According to DFT (PBEsol), Sn substituting for Cu at the Σ5 (310)[001] symmetric tilt grain boundary in θ-CuAl2 (one solute atom per 0.91 nm²) (remark: not checked against measurements) has a lowest segregation energy, referenced to a substitutional site in bulk CuAl₂ (negative values favour segregation) of -0.24 eV.
According to r2SCAN on HSE06 geometries, B on Al's site next to Zr on Al's site in wurtzite AlN in P63mc (charge 0, spin 1/2, about C1 symmetry, nucleus: Al with 4 N at 1.85 to 1.90 Å, 3.25 Å from the atom with the most spin) has a ²⁷Al CQ of 2.07 MHz and an atomic spin population (Voronoi partitioning) of 0.010 electrons.
According to r2SCAN+rVV10, the reaction Si2H6(g) → SiH3* + SiH3* (dissociative adsorption; SiH3 goes to the Ga atom and SiH3 to the As atom) at two bonded surface atoms (bare Ga and bare As) on clean GaAs (111)A substrate with the (2×2) surface structure (surface supercell of 1.66 nm²) has a net Bader charge of the reacting Ga atom at the saddle point of 0.78 e and a net Bader charge of the reacting As atom at the saddle point of -0.84 e.
At the HSE06 on r2SCAN geometries level, an O atom (bonded to 1 In and 1 Ga; to 1 In and 2 Ga without the defect; 2.92 Å from the defect) at interstitial H (charge -1; as H on metal; nearest metals Ga at 1.5 Å, Ga at 2.6 Å, Ga at 2.9 Å, In at 2.9 Å and Ga at 3.0 Å) in amorphous In-Ga oxide (In:Ga = 1:1) (remark: such values missed their lab check; a learned potential made the glass; usually not the lowest form at this charge; includes a lasting rearrangement of the glass; the sign means little, as η is near 1) shows a ¹⁷O C_Q of 4.85 MHz.